clean amorphous InGaZnO4 surface, surface Zn atom (bonded to 3 O, and to Cl of the adsorbate; 0.8 Å below the adsorbate-free surface's top heavy atom; one of 2 alike) beside reacted Cl2 (split into Cl (on Zn) and Cl (on O and Zn)), adsorbate coverage of 0.86 per nm² by r2SCAN+rVV10 (remark: one small patch, and a learned potential made the glass; other products may be lower) → Zn-O bond length (min) 1.85 Å, maximum Zn–O bond length 2.02 Å, r(Zn_surf–Cl_ads) 2.28 Å
hydroxylated (0001) surface of wurtzite ZnO with 5.6 bridging OH groups per nm², surface Zn atom (bonded to 3 O, and to Cl of the adsorbate; 1.3 Å below the adsorbate-free surface's top heavy atom) beside reacted SiMe3Cl (split into C3H9Si (on O) and Cl (on Zn)), adsorbate coverage of 0.92 per nm² by r2SCAN+rVV10 (remark: the slab has an unscreened polarization field; other products may be lower) → Zn-O bond length (min) 1.94 Å, maximum Zn–O bond length 1.95 Å, r(Zn_surf–Cl_ads) 2.40 Å